First-principles data

Al$_3$Ti$_2$ (I4/mmm), (1 0 0) facet, t$_{film}$ = 7.0 Å
functional: DFT (r2SCAN)
E$_{surf}$: 1.66 J/m²

AlAg$_2$ (P4/nmm), (1 0 0) facet, t$_{film}$ = 7.1 Å
functional: PET-OMat-S (machine-learned potential)
E$_{surf}$: 0.90 J/m²